Computed values

Mg2MoO5 (Cmcm) was studied in DFT-HSE06, where its highest zone-centre vibration of the computed cell equals 886.2 cm⁻¹. W2Cr3Fe (Amm2) was studied in DFT-r2SCAN, where its volume equals 13.0 Å³/atom. MgSSe2Zn2 (Cmc21) was studied in PET-OMat-S+D3(BJ) (machine-learned potential), where its shear modulus (Hill average) equals 23.28 GPa, its Young's modulus (Hill average) equals 61.96 GPa, its highest zone-centre vibration of the computed cell equals 352.0 cm⁻¹, its Poisson's ratio (Hill average) equals 0.331, its longitudinal speed of sound in a polycrystal equals 4.667 km/s and its transverse speed of sound in a polycrystal equals 2.345 km/s. Within DFT-r2SCAN, ordered BaEuIn0.5Ga1.5Al2 (I4mm) is found to have a volume of 26.9 Å³/atom. Within DFT-PBEsol, Li2RaSe4Si (I-42m) is found to have an electron effective mass of 0.40 m_e. Within DFT-HSE06, BiBr6CsSr (P312) (-1.6% equibiaxial strain in (11-20)) is found to have a calculated band gap of 4.46 eV. P2SSe2 (C2/m) was studied in DFT (LDA), where its formation energy equals -0.07 eV/atom. Within DFT-PBEsol, AlPdRhZn (P4mm) is found to have an elastic constant C13 of 160.2 GPa, an elastic constant C33 of 234.5 GPa, an elastic constant C44 of 101.7 GPa, a Poisson's ratio (Hill average) of 0.340, a longitudinal speed of sound in a polycrystal of 5.446 km/s and a transverse speed of sound in a polycrystal of 2.682 km/s. Within r2SCAN+rVV10, Cl2F2V (P2/c) (at 4.5 GPa) is found to have a magnetic moment of 0.20 μB/atom. Be3CdS3Se (R3m) (keeping the Be3ZnS3Se lattice) was studied in DFT (LDA), where its calculated smallest direct gap equals 1.412 eV. Within BEEF-vdW, C3NZr4 (Pm-3m) is found to have a density of states within about 0.2 eV of the Fermi level of 0.208 states/eV per atom. In6NbSc4Ti (I4/mmm) was studied in DFT-HSE06 (remark: doubtful), where its magnetic moment equals 0.15 μB/atom. AgBiCl6Rb2 (Fm-3m) (keeping the Cs2AgBiCl6 lattice) was studied in DFT-r2SCAN, where its electron effective mass equals 0.38 m_e. Within DFT-HSE06, GaIO6Pb (P312) ((0001) in-plane biaxial strain of +1%, no out-of-plane cell relaxation) is found to have a calculated smallest direct gap of 3.379 eV. AgHfZr (P4/nmm) was studied in mBEEF, where its volume equals 20.4 Å³/atom. half-Heusler GePtTi (F-43m) (at 6 GPa) was studied in PET-OMat-S (machine-learned potential), where its mean lattice thermal conductivity at 300 K equals 26.07 W/(m K) and its mean lattice thermal conductivity at 300 K with a single isotope of each element equals 26.84 W/(m K).